crystal & symmetry & case & theory & result \\
\hline
CoWMo2Si8 & Immm & - & LDA & average DOS within approximately ±0.4 eV of the Fermi level 0.313 states/eV per atom \\
Al4 Sr1 & I4/mmm & Y at the Sr position (Y_Sr), 1 in 5 & PBE & average DOS within approximately ±0.4 eV of the Fermi level 0.343 states/eV per atom \\
Fe2 O3 & R-3c & Ni at the Fe position (Ni_Fe), 25% Ni & r²SCAN+rVV10 & average DOS within approximately ±0.4 eV of the Fermi level 0.423 states/eV per atom; electron spin polarization in an energy window around E_F -71.61 %; net spin magnetization integrated over the cell 5.998 Bohr magnetons; maximum atom-resolved spin moment 1.528 Bohr magnetons \\
Mo1 Nb1 S3 & P21/m & - & rVV10 & average DOS within approximately ±0.4 eV of the Fermi level 0.392 states/eV per atom \\
C1 N2 Nb3 & P-6m2 & Ta at the Nb position (Ta_Nb) (next to 6 N), 1 in 12 & LDA & average DOS within approximately ±0.4 eV of the Fermi level 0.387 states/eV per atom \\
rock-salt TaC & Fm-3m & neutral interstitial O (O_i), 32-atom cell & LDA & average DOS within approximately ±0.4 eV of the Fermi level 0.292 states/eV per atom \\
C2 Si1 V1 & P3m1 & - & PBE & average DOS within approximately ±0.4 eV of the Fermi level 0.523 states/eV per atom; electron spin polarization in an energy window around E_F 12.52 %; maximum atom-resolved spin moment 0.484 Bohr magnetons \\
As2 Cu1 Mn3 & P4mm & P at the As position (P_As) (next to 4 Cu and 5 Mn), 25% P & r²SCAN & average DOS within approximately ±0.4 eV of the Fermi level 0.415 states/eV per atom; electron spin polarization in an energy window around E_F 13.29 %; net spin magnetization integrated over the cell 16.04 Bohr magnetons; maximum atom-resolved spin moment 3.747 Bohr magnetons \\
C1 Si7 & P-43m & - & r²SCAN & average DOS within approximately ±0.4 eV of the Fermi level 0.054 states/eV per atom; highest zone-center phonon frequency of the computed cell 590.0 cm^-1; mixing energy relative to C and Si in the Fd-3m structure 172.0 meV per atom \\
Al2 C4 Ta1 Ti5 & P3m1 & - & PBEsol & average DOS within approximately ±0.4 eV of the Fermi level 0.326 states/eV per atom \\
Al1 Os2 Ta1 & Fm-3m & Ga at the Al position (Ga_Al), 1 in 8 & revTPSS & average DOS within approximately ±0.4 eV of the Fermi level 0.068 states/eV per atom \\
Co1 Ni1 Si4 & R-3m & neutral Co-on-Si antisite (Co_Si) (next to 4 Ni), 48-atom cell & PBE & average DOS within approximately ±0.4 eV of the Fermi level 0.315 states/eV per atom; electron spin polarization in an energy window around E_F -12.29 %; net spin magnetization integrated over the cell 1.766 Bohr magnetons; maximum atom-resolved spin moment 1.238 Bohr magnetons \\